Simulation summary

Formula  Symmetry  Theory  Effective mass of electrons [m_e]
cubic Cs1 Rb1 Te1  No. 216  LDA  0.29